* clean Mo(110), MoCl5 adsorbed on a full inhibitor layer of benzotriazole (bound by benzotriazole → C6H5N3*; 2.0 per nm²), in-plane cell area 1.54 nm²: transition-state theory on optB88-vdW//r2SCAN+rVV10 (remark: not checked against measurements; the inhibitors move aside, over an unknown barrier; with estimated vibrations) activation energy for molecular desorption from the Arrhenius equation at 400 °C 3.14 eV, decadic logarithm of the molecular desorption rate constant in s⁻¹ at 250 °C -12.3, decadic logarithm of the molecular desorption rate constant in s⁻¹ at 400 °C -5.5, decadic logarithm of the molecular desorption rate constant in s⁻¹ at 550 °C -1.2